DFT results

At the r²SCAN level, an O atom (bonded to 3 Zn; to 4 Zn without the defect; 1.56 Å from the defect) at interstitial H (charge +1; as a hydroxyl; nearest metals Zn at 2.4 Å, Zn at 2.5 Å, Zn at 2.5 Å, Zn at 2.6 Å and In at 2.7 Å) in a-In-Zn-O (cation ratio In:Zn = 1:5) (remark: such values missed their lab check; a learned potential made the glass; the sign means little, as η is near 1) shows a NQCC C_Q for ¹⁷O of -3.15 MHz and a η_Q of 0.97.
According to r²SCAN, interfacial C in the Rh(111)/Si3N4(0001) coincidence interface (beta polymorph of Si3N4) (most favorable segregation site, 1 solute per 1.56 nm², supercell with 25:3 surface cells, rotation angle 30°, in-plane strains in Si3N4 of 2% and 2%) (remark: an idealized interface, with no sites tried inside the Si3N4) has a Hirshfeld-projected local moment on the C impurity atom of 0.00 Bohr magnetons.
According to RPBE//rev-vdW-DF2, the reaction Ni(dmap)* → Ni* + dmap* on Ni/Si-terminated NiSi(111) precovered with 10.4 O per nm² (1.16 nm² cell, dmap: 1-dimethylamino-2-propoxide) (remark: the surface itself rearranges; the layer rearranges into a lower form than its reference; an adsorbed atom has sunk below the surface; the layer has a lower arrangement that the search missed; the search may have missed a lower arrangement of the layer; may include a further rebuilding of the surface; only an estimate, as no saddle converged) has an E_a,rev (from separately adsorbed products) of 0.79 eV.
According to r2SCAN on HSE06 geometries, W on Hf's site in HfO2 [Pca21] (charge 0, spin 1, about C1 symmetry) (remark: the electron may be partly the host's own) has a total spin population on the Hf atoms of 0.08 electrons, a total spin population on the O atoms of 0.43 electrons and a total spin population on the W atoms of 1.49 electrons.
At the HSE06 on r2SCAN geometries level, an In atom (bonded to 6 O at 2.13 to 2.25 Å) in amorphous In-Ga-Zn-O (In:Ga:Zn = 2:1:2) (undefected host, quenched structure no. 7) (remark: such values missed their lab check, which had only other elements; a learned potential made the glass) shows a quadrupole coupling constant C_Q of ¹¹⁵In of 156 MHz.
According to HSE06 (partly with r2SCAN force constants) + T-matrix and Boltzmann transport, interstitial Cr in 4H-SiC [P63mc] (4H polytype, charge +1, 1 unpaired electron, no free-carrier scattering, 1e20 defects/cm³, 300 K, relaxation-time approximation) (remark: the same calculation in r2SCAN missed its lab check on dopants that give free carriers; the defect's scattering is probably a little low; leaves out scattering by the defect's spin or reorientation) has a cut-off frequency below which phonon modes account for 50% of the lattice heat conduction of 3.3 THz and a Λ_ph at 50% cumulative κ_ph of 1100 nm.
According to HSE06, substitutional aluminum on the gallium site complexed with substitutional magnesium on the gallium site in monoclinic Ga2O3 (charge +1, spin 1, on the Ga site with 6 O at a mean 2.00 Å and the Ga site with 6 O at a mean 2.00 Å, about C1 symmetry, nucleus: O with 2 Ga at 1.92 to 2.11 Å and 1 Mg at 2.14 Å, with the most spin) has a N_p↑ − N_p↓ in the atom's PAW sphere of 0.699 electrons.
According to HSE06 on r2SCAN geometries, a Zn atom (bonded to 5 O; 3.84 Å from the defect) at an O vacancy (charge 0; the missing O was bonded to 3 In and 1 Ga; nearest metals Ga at 1.7 Å, In at 1.9 Å, In at 2.4 Å, In at 2.9 Å and In at 3.5 Å) in amorphous In-Ga-Zn oxide (In:Ga:Zn = 10:1:1) (remark: such values missed their lab check; a learned potential made the glass) has a ⁶⁷Zn NMR quadrupolar coupling parameter C_Q of 15.3 MHz.
According to HSE06, O at an interstitial site in amorphous In-Ga-Zn oxide (In:Ga:Zn = 4:2:3 at. ratio) (at a site where it rests at charge 0 as a peroxide ion, with O bonded to In at 2.14 Å, In at 2.25 Å, In at 2.34 Å, and O bonded to In at 2.15 Å, Fermi level at the conduction band minimum, against ½O2) (remark: a learned potential made the glass; not checked against measurements, and a related check on crystals missed; one site in one model) has an E^f (q = 0) of 0.95 eV.
At the rev-vdW-DF2 level, Al(N(CH3)2)Br(ads) → AlBr(ads) + N(CH3)2(ads) on D0₂₃ ZrAl3(110) (Al-terminated) (remark: this method missed its lab check) shows an activation energy from the adsorbed reactant of 0.91 eV.
At the r²SCAN level, N replacing O, plus added H, near the interface of an amorphous Al2O3 layer on amorphous InGa3Zn2O8 (0.2 Å deep in a-InGa3Zn2O8, measured from interface 1) (remark: one site in one model; a nearby site is lower; a lower state of another sort isn't counted; includes a wider rearrangement of the stack; the passivant doesn't stay bonded at the defect; an unsure charge correction; not checked against measurements) shows a ΔE of the passivation reaction with H2 molecules as reference, E_F = midgap of a-InGa3Zn2O8 (ΔE < 0 exothermic) of -1.51 eV.
At the r2SCAN+rVV10 on rescaled r2SCAN geometries level, one F atom captured by the Si monovacancy in tungsten silicide (WSi2) [I4/mmm] (F coordinated by 1 W and 4 Si, vacancy formation energy included, F from HF releasing H2, removed Si referenced to elemental Si) (remark: not checked against measurements; vacancy energies converge slowly with the cell's size in this crystal) shows a dissolution energy neglecting zero-point vibrations of 3.33 eV and a solution energy E_sol with r²SCAN ZPE of 3.26 eV.